Computed values

Calculations on a free-standing (111) film of 5 cation layers cut from non-polar orthorhombic (Pbcn) Hf0.5Zr0.5O2 (indexed on a 4.9 × 5.7 × 5.2 Å cell, Hf and Zr in alternate planes, with 2 H2O taken up on each face per 48 Å² cell) with one-shot HSE06 on r2SCAN+rVV10 orbitals and geometries (remark: not checked against measurements) yield an energy relative to the bulk monoclinic (P21/c) phase and free H2O at 0 K of 154.1 meV per cation and an energy of the crystal that it was cut from relative to the bulk monoclinic (P21/c) phase of 82.2 meV per cation.
Calculations on a freestanding ZrO2 membrane with (001) faces and 8 cation layers, derived from the monoclinic P21/c polymorph (2 H2O adsorbed on each surface per 27 Å² cell) with PBEsol on r2SCAN+rVV10 geometries (remark: not checked against measurements) yield an energy relative to the bulk monoclinic (P21/c) phase and free H2O at 0 K of -28.7 meV per cation.
Calculations on a free-standing (101) film of 5 cation layers cut from tetragonal (P42/nmc) HfO2 (indexed on a 3.6 × 3.6 × 5.2 Å cell, with 1 H2O taken up on each face per 45 Å² cell) with PBEsol on r2SCAN+rVV10 geometries (remark: not checked against measurements) yield an energy relative to the bulk monoclinic (P21/c) phase and free H2O at 0 K of 308.8 meV per cation and an energy of the crystal that it was cut from relative to the bulk monoclinic (P21/c) phase of 134.8 meV per cation.